DFT results

Q: What does DFT-PBEsol give for NiSb2 (space group Fm-3m) (on the lattice of PtSb2)?
A: The net magnetization is 0.00 μB per atom.